When B5P2AsBi2 [C2] (at 20 GPa) is calculated with r²SCAN+D3(BJ), the one-third of the trace of the high-frequency dielectric tensor is 11.38 and the long-wavelength index of refraction (isotropic average) is 3.374. When Ba4N2HI [R-3m] (under uniaxial strain of +2.25% in the [0001] direction, other dimensions fixed) is calculated with DFT (PBEsol) (remark: doubtful), the one-third of the trace of the high-frequency dielectric tensor is 6.478 and the long-wavelength index of refraction (isotropic average) is 2.545.